DFT results

| formula | system | method | remark | built-in voltage (top electron barrier minus bottom, at zero displacement field) [V] |
|---|---|---|---|---|
| a shorted capacitor of wurtzite Al0.67Sc0.33N (0001) between Ti-ended TiN(111) electrodes | 8 cation planes thick, ordered alloy with zigzag chains of the rarer cation, rock-salt TiN strained to fit the film, single domain, with 1/3 F added for each outermost cation at its top interface | PBEsol on r2SCAN+rVV10 geometries | not checked against measurements; the electrode is strained by up to 5.6%; an interface reacted; a band edge is near the Fermi level in r2SCAN+rVV10, so carriers may spill into the film; such voltages were far off in lab checks, mostly with the wrong sign | -0.39 |